Computed values

| formula | space group | method | computed VBM–CBM gap [eV] |
|---|---|---|---|
| MgCdBe$_2$S$_4$ | P222$_1$, no. 17 | HSE | 4.0 |
| NaNpO$_4$ | Cmmm, no. 65 | HSE | 2.8 |